Relaxed structures from a DFT study of a neutral Sb atom on Si's site in clean Si(001)-2×1, strained by +3.0% in its plane

They can include metastable forms and reference structures, such as a clean host or a free molecule. Learned potentials proposed many of the starting structures, and made any amorphous part.

A slab (H32SbSi223, net moment 3 μB), relaxed in r2SCAN+rVV10 with the first 64 atoms held:
256
Lattice="15.836 0 0 0 15.836 0 0 0 30" pbc="T T F"
H 1.154 1.98 6
H 2.805 1.98 6
H 5.113 1.98 6
H 6.764 1.98 6
H 9.072 1.98 6
H 10.723 1.98 6
H 13.031 1.98 6
H 14.682 1.98 6
H 1.154 5.939 6
H 2.805 5.939 6
H 5.113 5.939 6
H 6.764 5.939 6
H 9.072 5.939 6
H 10.723 5.939 6
H 13.031 5.939 6
H 14.682 5.939 6
H 1.154 9.898 6
H 2.805 9.898 6
H 5.113 9.898 6
H 6.764 9.898 6
H 9.072 9.898 6
H 10.723 9.898 6
H 13.031 9.898 6
H 14.682 9.898 6
H 1.154 13.857 6
H 2.805 13.857 6
H 5.113 13.857 6
H 6.764 13.857 6
H 9.072 13.857 6
H 10.723 13.857 6
H 13.031 13.857 6
H 14.682 13.857 6
Si 0 1.98 6.942
Si 3.959 1.98 6.942
Si 7.918 1.98 6.942
Si 11.877 1.98 6.942
Si 0 5.939 6.942
Si 3.959 5.939 6.942
Si 7.918 5.939 6.942
Si 11.877 5.939 6.942
Si 0 9.898 6.942
Si 3.959 9.898 6.942
Si 7.918 9.898 6.942
Si 11.877 9.898 6.942
Si 0 13.857 6.942
Si 3.959 13.857 6.942
Si 7.918 13.857 6.942
Si 11.877 13.857 6.942
Si 0 0 8.273
Si 3.959 0 8.273
Si 7.918 0 8.273
Si 11.877 0 8.273
Si 0 3.959 8.273
Si 3.959 3.959 8.273
Si 7.918 3.959 8.273
Si 11.877 3.959 8.273
Si 0 7.918 8.273
Si 3.959 7.918 8.273
Si 7.918 7.918 8.273
Si 11.877 7.918 8.273
Si 0 11.877 8.273
Si 3.959 11.877 8.273
Si 7.918 11.877 8.273
Si 11.877 11.877 8.273
Si 1.979 0 9.594
Si 5.939 0 9.605
Si 9.897 0 9.597
Si 13.856 0 9.605
Si 1.98 3.959 9.597
Si 5.939 3.959 9.605
Si 9.898 3.959 9.598
Si 13.857 3.959 9.605
Si 1.979 7.918 9.596
Si 5.938 7.918 9.604
Si 9.897 7.918 9.597
Si 13.856 7.918 9.604
Si 1.98 11.877 9.597
Si 5.939 11.877 9.605
Si 9.898 11.877 9.598
Si 13.857 11.877 9.605
Si 1.98 1.978 10.919
Si 5.939 1.979 10.936
Si 9.898 1.979 10.923
Si 13.857 1.979 10.936
Si 1.98 5.939 10.92
Si 5.938 5.939 10.935
Si 9.897 5.939 10.923
Si 13.857 5.939 10.935
Si 1.98 9.897 10.921
Si 5.938 9.898 10.935
Si 9.897 9.897 10.923
Si 13.857 9.897 10.935
Si 1.98 13.858 10.919
Si 5.939 13.857 10.936
Si 9.898 13.857 10.923
Si 13.857 13.857 10.936
Si 0.01 1.977 12.255
Si 3.949 1.977 12.255
Si 7.927 1.979 12.258
Si 11.869 1.979 12.258
Si 0.01 5.938 12.256
Si 3.95 5.939 12.256
Si 7.925 5.938 12.257
Si 11.87 5.939 12.257
Si 0.01 9.897 12.256
Si 3.95 9.898 12.256
Si 7.925 9.897 12.257
Si 11.87 9.898 12.257
Si 0.01 13.858 12.255
Si 3.949 13.859 12.255
Si 7.927 13.857 12.258
Si 11.869 13.858 12.258
Si 0.016 -0.001 13.585
Si 3.95 0 13.588
Si 7.932 0 13.588
Si 11.869 0 13.589
Si 0.013 3.957 13.581
Si 3.941 3.957 13.579
Si 7.925 3.959 13.586
Si 11.864 3.96 13.585
Si 0.016 7.918 13.585
Si 3.948 7.918 13.586
Si 7.927 7.918 13.586
Si 11.872 7.918 13.587
Si 0.013 11.878 13.581
Si 3.941 11.88 13.58
Si 7.925 11.876 13.586
Si 11.864 11.877 13.585
Si 1.983 0 14.943
Si 5.942 0 14.891
Si 9.901 0 14.942
Si 13.863 0 14.889
Si 1.977 3.957 14.94
Si 5.928 3.953 14.88
Si 9.895 3.959 14.941
Si 13.859 3.954 14.88
Si 1.982 7.918 14.943
Si 5.938 7.918 14.892
Si 9.899 7.918 14.934
Si 13.865 7.918 14.89
Si 1.977 11.878 14.94
Si 5.928 11.883 14.881
Si 9.894 11.877 14.941
Si 13.859 11.882 14.881
Si 5.936 1.981 16.206
Si 13.863 1.981 16.204
Si 5.924 5.927 16.198
Si 13.869 5.929 16.198
Si 5.923 9.909 16.199
Si 13.869 9.907 16.198
Si 5.936 13.855 16.207
Si 13.862 13.856 16.205
Si 1.982 1.98 16.283
Si 9.898 1.981 16.282
Si 1.98 5.936 16.281
Si 9.895 5.944 16.277
Si 1.98 9.899 16.282
Si 9.895 9.892 16.277
Si 1.982 13.856 16.283
Si 9.898 13.855 16.282
Si 3.999 1.979 17.576
Si 7.876 1.983 17.569
Si 11.922 1.981 17.565
Si 15.8 1.981 17.575
Si 3.993 5.932 17.58
Si 7.866 5.918 17.556
Si 11.926 5.922 17.554
Si 15.801 5.933 17.577
Si 3.993 9.903 17.581
Si 7.865 9.918 17.556
Si 11.925 9.912 17.554
Si 15.8 9.904 17.577
Si 3.999 13.857 17.576
Si 7.876 13.854 17.57
Si 11.922 13.854 17.566
Si 15.799 13.856 17.575
Si 7.707 7.918 18.826
Si 12.034 7.917 18.836
Si 3.996 0 18.904
Si 7.845 0.001 18.891
Si 11.919 0.001 18.889
Si 15.772 0.001 18.901
Si 4.026 3.952 18.912
Si 7.88 3.957 18.911
Si 11.95 3.959 18.901
Si 15.807 3.955 18.913
Si 3.976 7.917 18.903
Si 15.776 7.918 18.897
Si 4.026 11.883 18.913
Si 7.88 11.879 18.912
Si 11.949 11.876 18.901
Si 15.807 11.882 18.912
Si 1.96 0.001 20.117
Si 9.88 0.004 20.083
Si 9.925 3.89 20.109
Si 2.004 3.953 20.138
Si 1.95 7.917 20.112
Si 2.004 11.883 20.138
Si 9.924 11.95 20.11
Sb 9.858 7.922 20.222
Si 5.919 0 20.343
Si 13.837 0.001 20.337
Si 13.876 3.965 20.345
Si 13.876 11.872 20.344
Si 5.961 3.958 20.355
Si 5.873 7.917 20.368
Si 13.871 7.917 20.366
Si 5.962 11.878 20.356
Si 9.891 1.934 21.393
Si 1.993 1.96 21.426
Si 1.978 5.943 21.408
Si 1.979 9.891 21.407
Si 1.993 13.877 21.425
Si 9.889 13.909 21.389
Si 9.903 5.691 21.593
Si 9.902 10.159 21.606
Si 5.96 1.976 21.721
Si 13.825 1.983 21.706
Si 5.938 5.932 21.739
Si 13.862 5.933 21.738
Si 5.937 9.901 21.739
Si 13.866 9.902 21.736
Si 5.959 13.861 21.72
Si 13.827 13.854 21.704
Si 8.058 1.872 22.911
Si 0.083 1.966 22.896
Si 3.864 2.066 22.914
Si 11.735 2.061 22.913
Si 3.83 5.854 22.922
Si 0.132 6.045 22.925
Si 0.133 9.79 22.924
Si 3.829 9.983 22.923
Si 3.863 13.77 22.914
Si 11.735 13.785 22.906
Si 0.084 13.869 22.895
Si 8.058 13.968 22.907
Si 11.794 5.857 22.993
Si 8.004 6.019 23.008
Si 8 9.808 23.012
Si 11.799 9.969 22.99
Si 10.853 0.005 23.611
Si 1.018 3.986 23.615
Si 8.883 3.95 23.633
Si 2.947 7.918 23.622
Si 1.021 11.849 23.613
Si 8.869 11.882 23.628
Si 3.16 0 23.741
Si 10.895 7.913 23.664
Si 0.814 0 23.986
Si 11.108 11.899 24.228
Si 8.63 0.001 24.303
Si 11.122 3.936 24.265
Si 3.244 3.955 24.253
Si 0.723 7.917 24.291
Si 8.655 7.913 24.319
Si 3.245 11.881 24.257

A slab (H32SbSi223, net moment 1 μB), relaxed in r2SCAN+rVV10 with the first 64 atoms held:
256
Lattice="15.836 0 0 0 15.836 0 0 0 30" pbc="T T F"
H 1.154 1.98 6
H 2.805 1.98 6
H 5.113 1.98 6
H 6.764 1.98 6
H 9.072 1.98 6
H 10.723 1.98 6
H 13.031 1.98 6
H 14.682 1.98 6
H 1.154 5.939 6
H 2.805 5.939 6
H 5.113 5.939 6
H 6.764 5.939 6
H 9.072 5.939 6
H 10.723 5.939 6
H 13.031 5.939 6
H 14.682 5.939 6
H 1.154 9.898 6
H 2.805 9.898 6
H 5.113 9.898 6
H 6.764 9.898 6
H 9.072 9.898 6
H 10.723 9.898 6
H 13.031 9.898 6
H 14.682 9.898 6
H 1.154 13.857 6
H 2.805 13.857 6
H 5.113 13.857 6
H 6.764 13.857 6
H 9.072 13.857 6
H 10.723 13.857 6
H 13.031 13.857 6
H 14.682 13.857 6
Si 0 1.98 6.942
Si 3.959 1.98 6.942
Si 7.918 1.98 6.942
Si 11.877 1.98 6.942
Si 0 5.939 6.942
Si 3.959 5.939 6.942
Si 7.918 5.939 6.942
Si 11.877 5.939 6.942
Si 0 9.898 6.942
Si 3.959 9.898 6.942
Si 7.918 9.898 6.942
Si 11.877 9.898 6.942
Si 0 13.857 6.942
Si 3.959 13.857 6.942
Si 7.918 13.857 6.942
Si 11.877 13.857 6.942
Si 0 0 8.273
Si 3.959 0 8.273
Si 7.918 0 8.273
Si 11.877 0 8.273
Si 0 3.959 8.273
Si 3.959 3.959 8.273
Si 7.918 3.959 8.273
Si 11.877 3.959 8.273
Si 0 7.918 8.273
Si 3.959 7.918 8.273
Si 7.918 7.918 8.273
Si 11.877 7.918 8.273
Si 0 11.877 8.273
Si 3.959 11.877 8.273
Si 7.918 11.877 8.273
Si 11.877 11.877 8.273
Si 1.979 0 9.595
Si 5.939 0 9.605
Si 9.897 0 9.597
Si 13.856 0 9.605
Si 1.98 3.959 9.597
Si 5.939 3.958 9.605
Si 9.898 3.959 9.598
Si 13.857 3.958 9.605
Si 1.979 7.918 9.596
Si 5.938 7.918 9.605
Si 9.897 7.918 9.597
Si 13.856 7.918 9.605
Si 1.98 11.877 9.597
Si 5.939 11.878 9.605
Si 9.898 11.877 9.598
Si 13.857 11.877 9.605
Si 1.98 1.978 10.919
Si 5.939 1.979 10.937
Si 9.898 1.979 10.923
Si 13.856 1.979 10.936
Si 1.98 5.939 10.92
Si 5.938 5.938 10.935
Si 9.897 5.939 10.922
Si 13.857 5.938 10.935
Si 1.98 9.897 10.92
Si 5.938 9.898 10.935
Si 9.897 9.898 10.922
Si 13.857 9.898 10.935
Si 1.98 13.858 10.919
Si 5.939 13.857 10.937
Si 9.897 13.857 10.923
Si 13.856 13.857 10.936
Si 0.01 1.977 12.255
Si 3.949 1.977 12.255
Si 7.927 1.978 12.259
Si 11.868 1.978 12.258
Si 0.009 5.938 12.255
Si 3.95 5.939 12.256
Si 7.926 5.938 12.257
Si 11.869 5.938 12.257
Si 0.009 9.897 12.256
Si 3.95 9.898 12.256
Si 7.926 9.898 12.257
Si 11.869 9.898 12.257
Si 0.01 13.858 12.255
Si 3.949 13.86 12.255
Si 7.927 13.857 12.259
Si 11.868 13.858 12.258
Si 0.016 0 13.586
Si 3.951 0 13.588
Si 7.932 0 13.589
Si 11.869 0 13.59
Si 0.013 3.957 13.581
Si 3.941 3.957 13.579
Si 7.926 3.959 13.587
Si 11.863 3.959 13.586
Si 0.015 7.918 13.584
Si 3.948 7.918 13.585
Si 7.929 7.918 13.584
Si 11.87 7.918 13.585
Si 0.013 11.878 13.581
Si 3.941 11.88 13.58
Si 7.926 11.877 13.587
Si 11.863 11.878 13.586
Si 1.983 0 14.943
Si 5.943 0 14.892
Si 9.901 0 14.945
Si 13.863 0 14.89
Si 1.977 3.957 14.939
Si 5.928 3.953 14.88
Si 9.894 3.958 14.943
Si 13.858 3.953 14.88
Si 1.982 7.918 14.941
Si 5.939 7.918 14.889
Si 9.899 7.918 14.936
Si 13.862 7.918 14.886
Si 1.977 11.878 14.94
Si 5.928 11.884 14.88
Si 9.894 11.878 14.943
Si 13.858 11.883 14.88
Si 5.936 1.981 16.207
Si 13.863 1.981 16.206
Si 5.925 5.929 16.196
Si 13.866 5.931 16.194
Si 5.925 9.907 16.195
Si 13.865 9.905 16.194
Si 5.937 13.855 16.207
Si 13.863 13.855 16.206
Si 1.982 1.981 16.283
Si 9.898 1.981 16.286
Si 1.979 5.937 16.28
Si 9.896 5.944 16.279
Si 1.979 9.899 16.28
Si 9.896 9.892 16.279
Si 1.982 13.855 16.283
Si 9.898 13.855 16.286
Si 4 1.979 17.575
Si 7.875 1.982 17.573
Si 11.924 1.981 17.569
Si 15.8 1.981 17.576
Si 3.995 5.934 17.576
Si 7.865 5.918 17.556
Si 11.926 5.921 17.556
Si 15.796 5.935 17.571
Si 3.995 9.901 17.576
Si 7.865 9.919 17.556
Si 11.926 9.913 17.556
Si 15.796 9.902 17.571
Si 4 13.856 17.576
Si 7.876 13.855 17.573
Si 11.924 13.854 17.57
Si 15.8 13.856 17.577
Si 7.706 7.918 18.826
Si 12.034 7.917 18.838
Si 3.995 0 18.902
Si 7.843 0 18.897
Si 11.921 0 18.893
Si 15.776 0.001 18.903
Si 4.029 3.957 18.908
Si 7.88 3.957 18.914
Si 11.952 3.959 18.906
Si 15.804 3.961 18.907
Si 3.975 7.918 18.901
Si 15.77 7.918 18.892
Si 4.029 11.878 18.908
Si 7.88 11.879 18.914
Si 11.952 11.876 18.906
Si 15.805 11.875 18.907
Si 1.965 0 20.12
Si 9.88 0.003 20.085
Si 9.925 3.889 20.112
Si 2.004 3.967 20.123
Si 1.945 7.919 20.105
Si 2.004 11.869 20.123
Si 9.925 11.948 20.112
Sb 9.857 7.92 20.221
Si 5.914 0 20.348
Si 13.841 0.001 20.34
Si 13.88 11.871 20.349
Si 5.96 3.958 20.357
Si 13.881 3.965 20.35
Si 5.872 7.918 20.368
Si 13.87 7.917 20.368
Si 5.96 11.877 20.357
Si 9.892 1.932 21.395
Si 1.999 1.977 21.41
Si 1.974 5.948 21.401
Si 1.975 9.889 21.402
Si 2 13.859 21.409
Si 9.891 13.907 21.393
Si 9.901 5.689 21.597
Si 9.902 10.155 21.605
Si 5.954 1.979 21.727
Si 13.833 1.982 21.713
Si 5.94 5.934 21.739
Si 13.865 5.935 21.744
Si 5.938 9.901 21.74
Si 13.867 9.9 21.742
Si 5.953 13.857 21.726
Si 13.835 13.855 21.71
Si 8.056 1.869 22.91
Si 0.105 1.967 22.886
Si 3.851 2.075 22.913
Si 11.738 2.058 22.915
Si 3.829 5.865 22.918
Si 0.134 6.059 22.936
Si 0.134 9.778 22.935
Si 3.829 9.976 22.921
Si 3.85 13.76 22.914
Si 11.738 13.784 22.91
Si 0.106 13.869 22.885
Si 8.056 13.967 22.908
Si 11.794 5.858 22.994
Si 8.002 6.019 23.013
Si 8.001 9.809 23.014
Si 11.798 9.969 22.993
Si 10.849 0.003 23.615
Si 8.879 3.948 23.637
Si 1.029 4.004 23.615
Si 2.933 7.92 23.63
Si 1.031 11.833 23.614
Si 8.871 11.883 23.632
Si 3.148 0 23.75
Si 10.894 7.914 23.672
Si 0.858 0 23.941
Si 3.249 3.97 24.242
Si 11.11 11.9 24.234
Si 8.625 -0.001 24.307
Si 11.119 3.935 24.259
Si 0.708 7.919 24.331
Si 8.653 7.914 24.323
Si 3.248 11.869 24.251

A slab (H32SbSi223, net moment 1 μB), relaxed in r2SCAN+rVV10 with the first 64 atoms held:
256
Lattice="15.836 0 0 0 15.836 0 0 0 30" pbc="T T F"
H 1.154 1.98 6
H 2.805 1.98 6
H 5.113 1.98 6
H 6.764 1.98 6
H 9.072 1.98 6
H 10.723 1.98 6
H 13.031 1.98 6
H 14.682 1.98 6
H 1.154 5.939 6
H 2.805 5.939 6
H 5.113 5.939 6
H 6.764 5.939 6
H 9.072 5.939 6
H 10.723 5.939 6
H 13.031 5.939 6
H 14.682 5.939 6
H 1.154 9.898 6
H 2.805 9.898 6
H 5.113 9.898 6
H 6.764 9.898 6
H 9.072 9.898 6
H 10.723 9.898 6
H 13.031 9.898 6
H 14.682 9.898 6
H 1.154 13.857 6
H 2.805 13.857 6
H 5.113 13.857 6
H 6.764 13.857 6
H 9.072 13.857 6
H 10.723 13.857 6
H 13.031 13.857 6
H 14.682 13.857 6
Si 0 1.98 6.942
Si 3.959 1.98 6.942
Si 7.918 1.98 6.942
Si 11.877 1.98 6.942
Si 0 5.939 6.942
Si 3.959 5.939 6.942
Si 7.918 5.939 6.942
Si 11.877 5.939 6.942
Si 0 9.898 6.942
Si 3.959 9.898 6.942
Si 7.918 9.898 6.942
Si 11.877 9.898 6.942
Si 0 13.857 6.942
Si 3.959 13.857 6.942
Si 7.918 13.857 6.942
Si 11.877 13.857 6.942
Si 0 0 8.273
Si 3.959 0 8.273
Si 7.918 0 8.273
Si 11.877 0 8.273
Si 0 3.959 8.273
Si 3.959 3.959 8.273
Si 7.918 3.959 8.273
Si 11.877 3.959 8.273
Si 0 7.918 8.273
Si 3.959 7.918 8.273
Si 7.918 7.918 8.273
Si 11.877 7.918 8.273
Si 0 11.877 8.273
Si 3.959 11.877 8.273
Si 7.918 11.877 8.273
Si 11.877 11.877 8.273
Si 5.939 -0.002 9.605
Si 9.897 -0.001 9.598
Si 1.979 3.958 9.597
Si 5.938 3.958 9.605
Si 9.897 3.958 9.598
Si 13.857 3.958 9.605
Si 1.979 7.919 9.597
Si 5.938 7.919 9.605
Si 9.898 7.919 9.598
Si 13.857 7.919 9.605
Si 1.978 11.88 9.596
Si 5.939 11.878 9.605
Si 9.897 11.878 9.598
Si 13.858 11.88 9.603
Si 1.979 15.833 9.596
Si 13.858 15.833 9.603
Si 1.975 1.976 10.918
Si 5.937 1.978 10.936
Si 9.898 1.978 10.923
Si 13.861 1.976 10.932
Si 1.977 5.939 10.921
Si 5.936 5.939 10.934
Si 9.9 5.939 10.921
Si 13.859 5.939 10.935
Si 1.975 9.901 10.918
Si 5.937 9.899 10.936
Si 9.899 9.899 10.923
Si 13.861 9.901 10.932
Si 1.979 13.856 10.924
Si 5.938 13.856 10.939
Si 9.898 13.856 10.926
Si 13.858 13.856 10.938
Si 3.944 1.97 12.25
Si 0.008 1.975 12.259
Si 7.926 1.974 12.259
Si 11.875 1.97 12.25
Si 0.009 5.939 12.261
Si 3.948 5.939 12.255
Si 7.926 5.939 12.253
Si 11.872 5.939 12.255
Si 0.009 9.9 12.26
Si 3.944 9.908 12.25
Si 7.926 9.902 12.259
Si 11.875 9.908 12.251
Si 0.009 13.856 12.261
Si 3.95 13.856 12.26
Si 7.926 13.856 12.261
Si 11.87 13.856 12.26
Si 3.932 3.949 13.572
Si 11.886 3.95 13.571
Si 0.014 3.956 13.586
Si 7.931 3.961 13.581
Si 0.009 7.92 13.588
Si 3.927 7.929 13.571
Si 7.927 7.916 13.583
Si 11.881 7.929 13.572
Si 0.015 11.878 13.591
Si 3.948 11.879 13.592
Si 7.932 11.878 13.594
Si 11.873 11.879 13.593
Si 0.009 15.834 13.591
Si 3.942 15.834 13.59
Si 7.926 15.834 13.594
Si 11.867 15.834 13.59
Si 5.926 3.927 14.864
Si 9.916 3.927 14.915
Si 1.978 3.954 14.946
Si 13.865 3.954 14.893
Si 1.973 7.923 14.948
Si 13.857 7.924 14.896
Si 5.918 7.95 14.864
Si 9.911 7.95 14.918
Si 1.982 11.879 14.949
Si 5.941 11.881 14.896
Si 9.903 11.881 14.946
Si 13.864 11.879 14.897
Si 1.976 15.833 14.947
Si 5.932 15.832 14.893
Si 9.897 15.831 14.945
Si 13.854 15.833 14.896
Si 5.774 5.939 16.104
Si 5.927 1.971 16.22
Si 13.858 1.976 16.212
Si 10.056 5.938 16.18
Si 13.874 5.938 16.206
Si 5.93 9.905 16.222
Si 13.862 9.901 16.217
Si 5.938 13.857 16.22
Si 13.86 13.856 16.219
Si 1.975 1.976 16.288
Si 9.906 1.972 16.291
Si 1.958 5.938 16.284
Si 1.977 9.9 16.291
Si 9.908 9.907 16.295
Si 1.98 13.857 16.293
Si 9.901 13.856 16.295
Si 7.878 1.931 17.571
Si 3.989 1.971 17.587
Si 11.923 1.975 17.582
Si 15.794 1.976 17.581
Si 3.95 5.939 17.601
Sb 7.875 5.94 17.594
Si 11.964 5.934 17.6
Si 15.794 5.939 17.586
Si 3.993 9.905 17.588
Si 7.879 9.945 17.576
Si 11.926 9.905 17.587
Si 15.799 9.899 17.588
Si 3.998 13.856 17.586
Si 7.879 13.858 17.584
Si 11.921 13.856 17.585
Si 15.799 13.858 17.587
Si 11.945 0 18.912
Si 15.802 0.002 18.917
Si 3.987 3.948 18.919
Si 11.913 3.947 18.918
Si 15.756 3.955 18.906
Si 4.025 7.929 18.918
Si 11.95 7.925 18.911
Si 15.802 7.918 18.916
Si 3.995 11.881 18.921
Si 7.851 11.899 18.928
Si 11.91 11.881 18.92
Si 15.772 11.879 18.917
Si 4.028 15.832 18.921
Si 7.889 15.817 18.927
Si 7.856 3.79 19.037
Si 7.897 8.085 19.042
Si 2.001 0.009 20.133
Si 1.943 3.957 20.119
Si 2 7.911 20.136
Si 1.961 11.879 20.135
Si 9.878 11.884 20.138
Si 9.928 15.834 20.135
Si 9.904 3.943 20.176
Si 9.958 7.935 20.178
Si 5.961 0 20.365
Si 13.876 0.01 20.356
Si 5.885 3.939 20.401
Si 13.833 3.955 20.366
Si 5.934 7.932 20.4
Si 13.879 7.909 20.359
Si 5.913 11.882 20.372
Si 13.837 11.878 20.358
Si 1.975 1.986 21.417
Si 9.911 1.957 21.447
Si 1.974 5.929 21.413
Si 9.894 5.939 21.435
Si 1.999 9.902 21.423
Si 9.909 9.922 21.447
Si 1.996 13.858 21.423
Si 9.9 13.86 21.422
Si 13.849 1.98 21.748
Si 13.848 5.933 21.743
Si 13.829 9.892 21.725
Si 5.955 13.865 21.746
Si 13.825 13.865 21.722
Si 5.941 1.962 21.767
Si 5.953 5.934 21.755
Si 5.946 9.909 21.765
Si 3.827 1.897 22.939
Si 0.121 2.098 22.938
Si 0.121 5.819 22.936
Si 3.832 6.011 22.925
Si 11.747 6.023 22.941
Si 3.839 9.802 22.939
Si 0.103 9.906 22.892
Si 8.054 9.991 22.949
Si 0.096 13.848 22.89
Si 8.056 13.768 22.939
Si 3.846 13.957 22.928
Si 11.74 13.953 22.94
Si 11.755 1.88 22.959
Si 8.054 2.065 22.95
Si 8.053 5.846 22.951
Si 11.752 9.809 22.96
Si 1.021 0.046 23.623
Si 2.935 3.957 23.636
Si 10.877 3.952 23.625
Si 1.028 7.867 23.619
Si 8.923 7.919 23.626
Si 10.88 11.881 23.627
Si 8.929 15.832 23.634
Si 3.134 11.881 23.757
Si 0.85 11.879 23.939
Si 3.237 0.008 24.266
Si 0.708 3.959 24.325
Si 8.65 3.955 24.303
Si 3.246 7.9 24.264
Si 11.152 7.911 24.3
Si 8.65 11.882 24.303
Si 11.157 15.83 24.318
